First-principles data

Calculations on a surface Ge atom (bonded to 3 Ge, and to O of the adsorbate; 0.6 Å below the adsorbate-free surface's top heavy atom) beside intact adsorbed acetylacetone (enol) on adsorbate-free Ge(100) with buckled Ge-Ge dimers in a p(2×2) arrangement (0.78 nm⁻² coverage) with r²SCAN on r²SCAN+rVV10 geometries yield a Bader atomic charge q(Ge) in the electronic ground state of 0.51 e and a net Bader charge of the core-ionized germanium atom, core-hole charge included of 0.29 e.